Simulation summary

3-layer WS2 slab with the stacking sequence AbA BcB AbA, sites labeled bottom to top, uppercase for anions, carriers induced equally by top and bottom gates, Fermi-Dirac occupations at 300 K, frozen geometry, potential in the vacuum above minus that below, each extrapolated to midway between the highest and lowest atoms by rev-vdW-DF2 with spin-orbit coupling (remark: the same calculation in r2SCAN+rVV10 missed its lab check) => potential step at an n-type carrier density of 3×10¹³ cm⁻² 0.0 mV
bilayer α-In2Se3 with AcBbA BcCaB stacking (tetrahedral sides facing each other), sites labeled bottom to top, uppercase for anions, carriers induced equally by top and bottom gates, Fermi-Dirac occupations at 300 K, frozen geometry, potential in the vacuum above minus that below, each extrapolated to midway between the highest and lowest atoms by rev-vdW-DF2 with spin-orbit coupling (remark: the same calculation in r2SCAN+rVV10 missed its lab check) => potential step at an n-type carrier density of 3×10¹³ cm⁻² -19.4 mV